DFT results

## nitrogen loss from adsorbed HfNI (HfNI* → HfI* + N*) on the Hf/N-terminated HfN(100) slab
rev-vdW-DF2 results
breaking Hf-N bond distance at the TS: 3.93 angstrom
magnitude of the imaginary vibrational wavenumber at the saddle point, slab kept rigid: 10 cm⁻¹
net QTAIM charge on the adsorbate in the transition state: -1.20 e
ΔZPE‡ (forward): -0.01 eV